NdIrSi in P213, 193Ir Mössbauer spectrum by DFT-r2SCAN -> isomer shift against Ir metal (Ir) 1.57 mm/s
IrFe3 in P63/mmc, 193Ir nuclear gamma resonance (NGR) spectrum by DFT-r2SCAN -> isomer shift against Ir metal (Ir) 1.24 mm/s
In3IrY3Si2 in P-62m, 193Ir nuclear gamma resonance (NGR) spectrum by DFT-r2SCAN -> isomer shift against Ir metal (Ir) 0.04 mm/s
TlAlIrO6 in P-31c, 193Ir Mössbauer spectrum by DFT-r2SCAN -> isomer shift against Ir metal (Ir) 0.85 mm/s
In2PdIrBa in P4/nmm, 193Ir nuclear gamma resonance (NGR) spectrum by DFT-r2SCAN -> isomer shift against Ir metal (Ir) 0.36 mm/s
Al8Ir2Mn in Immm, 193Ir nuclear gamma resonance (NGR) spectrum by DFT-r2SCAN -> isomer shift against Ir metal (Ir) 0.55 mm/s
IrRhSr in Imma, 193Ir nuclear gamma resonance (NGR) spectrum by DFT-r2SCAN -> isomer shift against Ir metal (Ir) 1.59 mm/s
Ti2IrGa in F-43m, 193Ir Mössbauer spectrum by DFT-r2SCAN -> isomer shift against Ir metal (Ir) 0.39 mm/s, quadrupole splitting (Ir) 0.00 mm/s
Y4IrCu3 in Pmm2, 193Ir Mössbauer spectrum by DFT-r2SCAN -> isomer shift against Ir metal (Ir) 2.20 mm/s
CrIr2Pd in R-3m, 193Ir Mössbauer spectrum by DFT-r2SCAN -> isomer shift against Ir metal (Ir) 0.65 mm/s
LaIrSi2 in Cmcm, 193Ir Mössbauer spectrum by DFT-r2SCAN -> isomer shift against Ir metal (Ir) 0.95 mm/s
IrPt3Te8 in C2/m, 193Ir nuclear gamma resonance (NGR) spectrum by r2SCAN+rVV10 -> isomer shift against Ir metal (Ir) -0.59 mm/s
Zr4IrAg in P4/mmm, 193Ir Mössbauer spectrum by DFT-r2SCAN -> isomer shift against Ir metal (Ir) 1.64 mm/s
IrTiFeO6 in P-31c, 193Ir nuclear gamma resonance (NGR) spectrum by DFT-r2SCAN -> isomer shift against Ir metal (Ir) -0.23 mm/s
ZnPdIr2Sc4 in R-3m, 193Ir nuclear gamma resonance (NGR) spectrum by DFT-r2SCAN -> isomer shift against Ir metal (Ir) 1.93 mm/s
IrBi4Br2 in C2/m, 193Ir Mössbauer spectrum by r2SCAN+rVV10 -> isomer shift against Ir metal (Ir) -0.71 mm/s
AlIr4 in I4/m, 193Ir nuclear gamma resonance (NGR) spectrum by DFT-r2SCAN -> isomer shift against Ir metal (Ir) -0.01 mm/s
IrNiYLa in Amm2, 193Ir nuclear gamma resonance (NGR) spectrum by DFT-r2SCAN -> isomer shift against Ir metal (Ir) 2.36 mm/s
LaIrPtGa5 in Imm2, 193Ir Mössbauer spectrum by DFT-r2SCAN -> isomer shift against Ir metal (Ir) 0.43 mm/s
AlZn2Ir2NiZr3 in Amm2, 193Ir nuclear gamma resonance (NGR) spectrum by DFT-r2SCAN -> isomer shift against Ir metal (Ir) 2.07 mm/s
CrIr4Ga3 in P4/mmm, 193Ir Mössbauer spectrum by DFT-r2SCAN -> isomer shift against Ir metal (Ir) -0.86 mm/s
Ir2EuBa3O9 in C2/c, 193Ir nuclear gamma resonance (NGR) spectrum by DFT-r2SCAN -> isomer shift against Ir metal (Ir) -0.28 mm/s
IrRh2La4 in Fdd2, 193Ir nuclear gamma resonance (NGR) spectrum by DFT-r2SCAN -> isomer shift against Ir metal (Ir) 2.83 mm/s
IrMgBa3O6 in R-3c, 193Ir nuclear gamma resonance (NGR) spectrum by DFT-r2SCAN -> isomer shift against Ir metal (Ir) -0.76 mm/s